Simulation summary

We ran GGA-PBEsol on the (11-20) face of SnSiGe2 [#156] (8.2 Å film, hydrogen-capped) and found that its surface formation energy with respect to the bulk and H2 molecules is 0.250 J/m^2.
We ran GGA-PBE on the (11-20) surface of SiGe [R3m] (13.9 Å film, hydrogen-capped) and found that its surface formation energy with respect to the bulk and H2 molecules is 0.240 J/m^2.
When the (0001) surface of lonsdaleite (C) [P63/mmc] (10.4 Å film, hydrogen-capped) is calculated with PET-OMat-S (machine-learned potential), the surface formation energy with respect to the bulk and H2 molecules is -1.131 J/m^2.
When the (100) face of SnSi2 [#119] (6.2 Å film, hydrogen-capped) is calculated with PET-OMat-S (machine-learned potential), the surface formation energy with respect to the bulk and H2 molecules is 0.137 J/m^2.
We ran PET-OMAD-S (machine-learned potential) on the (0001) surface of 4H-Ge [P63/mmc] (13.2 Å film, hydrogen-capped) and found that its surface formation energy with respect to the bulk and H2 molecules is 0.272 J/m^2.
We ran LDA on the (110) face of gray tin (Sn) (7.1 Å film, hydrogen-capped) and found that its surface formation energy with respect to the bulk and H2 molecules is 0.445 J/m^2.
When the (110) face of diamond cubic Si [#227] (9.6 Å film, hydrogen-capped) is calculated with PET-MAD-S 1.6 (machine-learned potential), the surface formation energy with respect to the bulk and H2 molecules is 0.241 J/m^2.
We ran GGA-PBE on the (110) face of zinc-blende SnGe (6.5 Å film, hydrogen-capped) and found that its surface formation energy with respect to the bulk and H2 molecules is 0.311 J/m^2.
We ran GGA-PBE on the (10-10) face of 2H-SiC (13.3 Å film, hydrogen-capped) (remark: doubtful: it includes the strain energy of another functional's geometry) and found that its surface formation energy with respect to the bulk and H2 molecules is -0.030 J/m^2.
We ran PBE+D3 on the (110) face of zinc-blende SnC (7.1 Å film, hydrogen-capped) (remark: doubtful: it includes the strain energy of another functional's geometry) and found that its surface formation energy with respect to the bulk and H2 molecules is -0.107 J/m^2.
When the (11-20) face of Sn3Ge [#156] (4.5 Å film, hydrogen-capped) is calculated with r²SCAN, the surface formation energy with respect to the bulk and H2 molecules is 0.410 J/m^2.
We ran WC on the (010) face of SnGeSi4 [#44] (6.0 Å film, hydrogen-capped) (remark: doubtful: it includes the strain energy of another functional's geometry) and found that its surface formation energy with respect to the bulk and H2 molecules is 0.195 J/m^2.
We ran GGA-PBEsol on the (11-20) face of Ge3Si [#160] (9.9 Å film, hydrogen-capped) and found that its surface formation energy with respect to the bulk and H2 molecules is 0.322 J/m^2.
When the (100) surface of SnSi2Ge3 [Pmn21] (6.2 Å film, hydrogen-capped) is calculated with SevenNet-l3i5 (machine-learned potential), the surface formation energy with respect to the bulk and H2 molecules is 0.417 J/m^2.
We ran GGA-PBEsol on the (100) face of GeSi3 [#12] (19.0 Å film, hydrogen-capped) and found that its surface formation energy with respect to the bulk and H2 molecules is 0.240 J/m^2.
We ran LDA on the (001) face of GeSi2 [#12] (13.5 Å film, hydrogen-capped) (remark: doubtful: it includes the strain energy of another functional's geometry) and found that its surface formation energy with respect to the bulk and H2 molecules is 0.103 J/m^2.